First-principles data

| Crystal | Method | Remark | Bond dissociation energy at 0 K [eV] |
|---|---|---|---|
| gas-phase dissociation Rh(MeCp)2 → Rh(MeCp) + MeCp | ωB97M-V//ωB97X-D3(BJ) | not checked against measurements | 3.72 |
| gas-phase dissociation IrMeCl → IrMe + Cl | B2GP-PLYP-D3(BJ)//ωB97X-D3(BJ) | not checked against measurements; a ground state's spin is unsure | 3.29 |